First-principles data

Calculations on InGa4P4Sb [R3m, No. 160] with r2SCAN yield a formation energy of -0.38 eV per atom.